DFT results

r2SCAN predicts that CrRh8 (I4/mmm) has a volume of 13 Å³ per atom.

PBEsol predicts that RaI4 (P-1) has a volume of 43 Å³ per atom.